DFT results

rev-vdW-DF2 run on amorphous SiO₂ surface with 4.1 OH groups per nm², band of the bend of OH bonded to Si (the 3rd highest in wavenumber of 3 such; one mode per cell) at the reacting site after the step O-H* + Hf(NEtMe)4 → O-Hf(NEtMe)3* + HNEtMe, 1.5 nm² cell (remark: not checked against measurements; one small patch, and a learned potential made the glass; the product may have lower forms) finished: absolute IR intensity A per cell (E-field perpendicular to the surface) = 10 km/mol
PBEsol run on clean Si(111)-2×2 with adatoms, band of the symmetric Si-H stretch of SiH2 bonded to Cl and Si (one mode per cell) at the reacting site after the step SiH2Cl2(g) → SiH2Cl* + Cl* (at an adatom and the nearest rest atom (bare Si and bare Si)), 1.5 nm² cell (remark: not checked against measurements; the product may have lower forms; rough, from few k-points) finished: sum of the two in-plane components of the infrared intensity per cell = 49 km/mol
r²SCAN+rVV10 run on β-Si3N4(0001) with 6.0 NH2 and 6.0 NH per nm², band of the N-H stretch of hydrogen-bonded NH2 bonded to two Si (the lower in wavenumber of 2 such; one mode per cell) at the reacting site before the step N-MoF5* + NH3 → N-MoF4(NH2)* + HF (earlier: MoF6 binds at N-H and loses F as HF; one surface proton had also moved), 1.5 nm² cell (remark: not checked against measurements) finished: absolute IR intensity A per cell (E-field perpendicular to the surface) = 5.6 km/mol